DFT results

Mo2AsP3 (Cm) by PET-MAD-S 1.6 (machine-learned potential) -> energy of mixing from MoP2 and MoAs2 in the C2/m structure 28.20 meV/atom